Computed values

Formula, Symmetry, System, Theory, Remark, Result
calcium iridium phosphide CaIrP, P2_13, -, PET-MAD-S 1.6 (machine-learned potential), -, E_form -1.14 eV per atom
cadmium mercury zinc sulfide Cd3HgZn2S6, P3m1, "point defect Ga_Cd (site 1 of 3), 1 in 12", r²SCAN, -, cell length a 4.026 Å; c lattice constant 19.99 Å; mean dopant–neighbour distance over the 4 closest atoms 2.339 Å; volumetric strain based on volume per atom -0.343 %
CuInSn2, P4/mmm, "(110) surface, 4.5 Å film", PET-OMat-S (machine-learned potential), -, surface energy σ 0.42 J/m²
LaAg3Zn2, P63/mmc, -, vdW-DF-C09, doubtful: it includes the strain energy of another functional's geometry, E_form -0.19 eV per atom
Ta2Sn3S2Se8, P3m1, "neutral point defect V_Se (site 3 of 8), 45-atom cell", r2SCAN+D3(BJ), -, average nearest-neighbor outward relaxation at the defect site 0.421 Å; maximum change in position of a host atom 0.512 Å
nickel tantalum sulfide NiTa2S6, C2/m, -, r2SCAN+D3(BJ), -, cell length a 11.87 Å; b lattice parameter 3.278 Å; c lattice constant 9.859 Å; mass density 5.989 g cm⁻³; mean nearest-neighbour distance 2.316 Å; β (conventional cell) 117.6 degrees
rhodium manganese telluride RhMn3Te8, R-3m, "2D sheet, 1 layer", HSE06, -, total magnetic moment per atom 0.72 Bohr magnetons per atom
RuI3 (ruthenium(III) iodide), P-31m, "2D sheet, 1 layer", HSE06+D3(BJ), doubtful, electron affinity (EA) 4.98 eV
zirconium tin sulfide ZrSnS4, C2/m, "2D sheet, 1 layer", LDA, -, VBM depth below vacuum 6.85 eV
In5AlP4As2, Pm, "Hg substituting for Al, 1 in 4", r²SCAN, -, cell length a 5.920 Å; b lattice parameter 4.175 Å; c lattice constant 12.55 Å; mean dopant–neighbour distance over the 4 closest atoms 2.589 Å; volumetric strain based on volume per atom 0.826 %
TaGe2 (tantalum digermanide), P3_212, "point defect Ga_Ge, 1 in 18", PET-OMat-S (machine-learned potential), -, substitution energy E_sub -0.01 eV
Ti6Sn2O, P-3m1, -, r²SCAN, -, cell length a 5.914 Å; c lattice constant 4.765 Å; mass density 6.219 g cm⁻³; mean nearest-neighbour distance 2.281 Å; shortest interatomic distance 2.097 Å
Co-Cu compound CoCu2, P2/m, "(001)-oriented surface, 12.3 Å film", r²SCAN, -, mean nearest-neighbour distance 2.427 Å; distance between the top and bottom atomic planes of the slab 10.38 Å; shortest interatomic distance 2.331 Å
strontium telluride SrTe2, I4/mcm, "(100)-oriented surface, 13.8 Å film", r²SCAN, -, calculated bandgap 1.15 eV
iron germanide Fe2Ge, P-62m, -, r²SCAN, doubtful: the cell's symmetry or starting geometry may have kept it from a lower structure, cell length a 6.521 Å; c lattice constant 3.054 Å
Y-Ru-Ir compound Y4RuIr, C2/c, "neutral point defect V_Y (12-fold site), 24-atom cell", r²SCAN, -, average nearest-neighbor outward relaxation at the defect site -0.019 Å; maximum change in position of a host atom 1.254 Å